compound  symmetry  case  theory  remark  formation energy [eV]
trigonal TaFe2Pb3O9  P-3m1  V_Fe^{×}, 30-atom cell, μ_i = μ_i(pure element)  PBEsol  -  3.76
tetragonal NbPd9Ag2  P4/mmm  Ag_Pd^{×} (site 2 of 4), 24-atom cell, μ_i = μ_i(pure element)  rev-vdW-DF2  doubtful: it includes the strain energy of another functional's geometry  -0.10
tetragonal Y2Pd6B  P4/mmm  V_Pd^{×} (12-fold site), 36-atom cell, μ_i = μ_i(pure element)  HSE06  doubtful: it includes the strain energy of another functional's geometry  1.92
orthorhombic Ag4Zn3  Cmmm  V_Ag^{×} (15-fold site), zinc-rich, 28 atoms/cell  OFR2  doubtful: it includes the strain energy of another functional's geometry  0.81
tetragonal SrMg2Rh2  P4/mbm  V_Sr^{×}, 30-atom cell, μ_i = μ_i(pure element)  LAK  doubtful: it includes the strain energy of another functional's geometry  0.55
monoclinic MgCd3Sn2O6  Pm  Cd_Sn^{×} (site 2 of 2), 24-atom cell, μ_i = μ_i(pure element)  SCAN+rVV10  doubtful: it includes the strain energy of another functional's geometry  1.58
tetragonal Cs3RbS2  P-4m2  V_Cs^{×} (site 3 of 3), 24-atom cell, μ_i = μ_i(pure element)  SevenNet-0 (machine-learned potential)  -  1.84
trigonal NpH3  P-3m1  N_i^{×}, hydrogen-rich, 48 atoms/cell  PBEsol  -  -2.39
rhombohedral CaAuBi  R-3m  Ca_Au^{×}, 24-atom cell, μ_i = μ_i(pure element)  BLYP  doubtful: it includes the strain energy of another functional's geometry  0.08
monoclinic CsRb3Cu2As2  Pm  As_Cu^{×}, 32-atom cell, μ_i = μ_i(pure element)  r2SCAN+D4  -  -0.01
trigonal Mo4S7Te  P3m1  V_S^{×} (site 4 of 7), 36-atom cell, μ_i = μ_i(pure element)  r2SCAN+rVV10  -  3.43
trigonal Ca3Bi2Sb  P-31m  Sb_i^{×}, 36-atom cell, μ_i = μ_i(pure element)  optB88-vdW  doubtful: it includes the strain energy of another functional's geometry  0.80
Ti3Se5  P-1  neutral Ti vacancy (site 4 of 4), 32-atom cell, Ti-rich  PET-MAD-S 1.6 (machine-learned potential)  -  3.52
Sr2Zr2Sb2OF2  I4/mmm  neutral F interstitial, 36-atom cell, from the pure elements  SevenNet-0 (machine-learned potential)  -  -3.70
hexagonal Ti10Ga3As3  P-62m  V_Ti^{×} (next to 3 As, 3 Ga and 2 Ti), 48-atom cell, μ_i = μ_i(pure element)  PBEsol  -  2.32
La2Au3ZnGa4  P-4m2  neutral La-on-Ga antisite (site 3 of 3), 30-atom cell, from the pure elements  HSE06  doubtful: it includes the strain energy of another functional's geometry  2.05
monoclinic Cd2Hg3STe4  Cm  V_Cd^{×} (next to 3 S and 1 Te), 30-atom cell, μ_i = μ_i(pure element)  PBEsol  doubtful: it includes the strain energy of another functional's geometry  2.19
trigonal ZrPt2Se4Te2  P3m1  Zr_Pt^{×} (next to 3 Se and 3 Te), 36-atom cell, μ_i = μ_i(pure element)  PET-OMat-S (machine-learned potential)  doubtful: it includes the strain energy of another functional's geometry  -1.20
AlB2P3  P3m1  neutral Al-on-P antisite (site 4 of 6), 36-atom cell, from the pure elements  PET-OMat-S (machine-learned potential)  -  1.90
Sn3GeSSe7  P3m1  neutral S-on-Sn antisite (site 3 of 3), 48-atom cell, from the pure elements  rVV10  -  1.82
orthorhombic Cd3Zn2S4Te  Imm2  V_Zn^{×} (next to 2 S and 2 Te), 30-atom cell, μ_i = μ_i(pure element)  PBEsol  -  2.17
monoclinic Ga3SiCN3  Pm  N_Ga^{×} (site 1 of 3), 32-atom cell, μ_i = μ_i(pure element)  HSE06  -  7.12
tetragonal KNaLi2S2  P4mm  V_S^{×} (site 2 of 2), 24-atom cell, μ_i = μ_i(pure element)  HSE06  doubtful: it includes the strain energy of another functional's geometry  4.84
orthorhombic Zr4CO  Pnc2  V_Zr^{×} (next to 2 C and 1 O), 24-atom cell, μ_i = μ_i(pure element)  AM05  doubtful: it includes the strain energy of another functional's geometry  4.34
half-Heusler NiMnSb  F-43m  neutral Ni vacancy, 24-atom cell, from the pure elements  PBEsol  -  1.26
Co3AuSb12  R-3  neutral Sb vacancy (next to 1 Au, 1 Co and 2 Sb), 32-atom cell, from the pure elements  r2SCAN  -  1.56
Sr2CdO3  Immm  neutral F interstitial, 30-atom cell, from the pure elements  SevenNet-0 (machine-learned potential)  -  -1.70
monoclinic PtPdTe2Se2  Pc  V_Pt^{×}, 24-atom cell, μ_i = μ_i(pure element)  PBEsol  doubtful  0.75
rhombohedral Ga2Al2NP3  R3m  V_N^{×}, 32-atom cell, μ_i = μ_i(pure element)  vdW-DF3-opt2  doubtful: it includes the strain energy of another functional's geometry  2.75
Hg3Zn5S8  Pm  neutral Hg vacancy (site 1 of 3), 32-atom cell, from the pure elements  AM05  doubtful: it includes the strain energy of another functional's geometry  3.08
trigonal SnPtS4  P3m1  Ar_i^{×}, 24-atom cell, μ_i = μ_i(pure element)  PET-MAD-S 1.6 (machine-learned potential)  doubtful: it includes the strain energy of another functional's geometry  2.74
Ru2Co3NiAl6  Pmmm  neutral Al-on-Co antisite (site 1 of 2), 24-atom cell, from the pure elements  BEEF-vdW  doubtful: it includes the strain energy of another functional's geometry  1.48